Computed values

Sn substituting for Al at the Σ3 (111)[1-10] symmetric tilt grain boundary in NiAl with the CsCl structure, 1 solute atom per 0.57 nm² / RPBE (remark: not checked against measurements) / E_seg at the most stable segregation site, relative to a substitutional site in bulk NiAl (negative if bound): -0.82 eV